Calculated properties

With TASK, we obtain for interstitial O near the interface of amorphous SiO2 on amorphous InGaZnO4 (0.4 Å into the amorphous InGaZnO4 from interface 2, bonded to 1 O + 1 Si at charge +1, bonded to 1 Si + 1 Zn at charge -2) (remark: one site in one model; a metastable level in HSE06; the glass itself may hold the carrier; the defect moves or rebonds away from this site; the same calculation in HSE06 missed its lab check) a thermodynamic charge-state transition energy (0/-1) measured from the valence band top of amorphous InGaZnO4 of 0.69 eV.